Simulation summary

| compound | case | functional | remark | participation of the named motion in the band [%] |
|---|---|---|---|---|
| α-cristobalite SiO₂(101) with a single-silanol density of 4.9 nm⁻² | band of the skeletal bend at CH bonded to two C and Ir (mixed with the rock of CH2 bonded to two C; the highest in wavenumber of 4 such; one mode per cell) at the reacting site after the step O-H* + Ir(MeCp)(chd) → O-Ir(chd)* + MeCpH (chd = 1,3-cyclohexadiene), cell area 1.6 nm² | r2SCAN+rVV10 | the product may have lower forms | 26 |
| hydroxylated (001) surface of monoclinic HfO₂ with 7.6 bridging OH groups per nm² | band of the antisymmetric Hf-O stretch of O bonded to three Hf (mixed with the symmetric Hf-O stretch of OH bonded to two Hf; the 3rd highest in wavenumber of 3 such; one mode per cell) at the reacting site after the step O-H* + HfCl4 → O-HfCl3* + HCl, cell area 1.1 nm² | r2SCAN+rVV10 | the product may have lower forms; less sure, as it couples to atoms that were held | 34 |
| hydroxylated α-Al₂O₃(0001) (15.3 bridging OH/nm²) | band of the symmetric Si-C stretch of CH3 bonded to Si (one mode per cell) at the reacting site after the step O-H* + SiMe3(NMe2) → O-SiMe3* + HNMe2, cell area 1.4 nm² | r2SCAN+rVV10 | the product may have lower forms | 55 |
| clean (110) surface of molybdenum | band of the rock of CH3 bonded to Si (mixed with the rock of CH3 bonded to Mo and Si; the lower in wavenumber of 2 such; one mode per cell) at the reacting site before the step Cl* + SiMe3* → SiMe3Cl (earlier: SiMe3Cl dissociates at its bond to Cl), cell area 1.1 nm² | r2SCAN+rVV10 | - | 68 |